Calculated properties

According to MS-PBEl, the (11-20) surface of NbPtGe (P-6m2) (8.6 Å film) has a density of states within about 0.2 eV of the Fermi level of 0.528 states/eV per atom.

According to r²SCAN+SOC, YZnSn₂ (P4/nmm, no. 129) has a density of states within about 0.2 eV of the Fermi level of 0.369 states/eV per atom.

According to HSEsol, a (112̄0)-oriented V₄InAlC₂ surface (P6̄m2, no. 187) (5.9 Å thick film) has a density of states within about 0.2 eV of the Fermi level of 0.310 states/eV per atom.

At the r²SCAN+rVV10 level, a (0 0 1)-oriented CaCrO₃ surface (Pnma, no. 62) (10.5 Å thick film) (remark: not the ground state) shows a density of states within about 0.2 eV of the Fermi level of 0.404 states/eV per atom, a spin polarisation near the Fermi level of 100 % and a largest spin moment on one atom of 1.991 μB.